We ran r²SCAN on HfNF (space group #20) and found that its energy released on reaction with solid Cu is 0.00 eV per Cu atom and its weight gain in the first step of copper uptake is 0.0 %.
When a CaF<sub>2</sub>(111) [Fm-3m]/YPO<sub>4</sub>(100) [I4<sub>1</sub>/amd] stack is calculated with r2SCAN+rVV10, the work of interfacial separation is 1.09 J/m^2, the minimum atom–atom distance between film and substrate is 2.14 Å and the interface dipole (ID) is -0.591 eV.
We ran r2SCAN+rVV10 on Fm-3m TiC(100) on Pm-3m BaSnO3(110), fit 4 and found that its minimum atom–atom distance between film and substrate is 1.41 Å and its interface dipole (ID) is -0.129 eV.
When Ir2Si on SiGe(110) is calculated with r2SCAN with HSE06 band edges, the Schottky barrier to the conduction band is 0.818 eV and the Schottky barrier to the valence band is 0.217 eV.